First-principles data

Cs2Te5 in Cmcm / r2SCAN+rVV10, averaged at 300 K / mean hole mass: 0.47 mₑ